Computed values

With PBEsol+D3, we obtain for AlInO3 [R3c, No. 161] a hole effective mass m_h* harmonically averaged over directions of 2.715 mₑ and an enthalpy of mixing ΔH_mix from the R-3c end members In2O3 and Al2O3 of 35.19 meV atom⁻¹.